Nb₄MoGa [P4/mcc, tetragonal]; DFT (LDA) (remark: doubtful: it includes the strain energy of another functional's geometry); heat of formation 0.12 eV per atom
BaRhBiO6 [P-31c]; DFT (PBEsol); heat of formation -1.30 eV per atom
Pt₃ZnPbSb [P1, triclinic]; SevenNet-l3i5 (machine-learned potential) (remark: doubtful: it relaxed to a cell whose proportions differ from the given one's by over 8%); heat of formation -0.34 eV per atom
ZrNiSi₂ [Pmn2₁, orthorhombic]; BEEF-vdW; heat of formation -0.62 eV per atom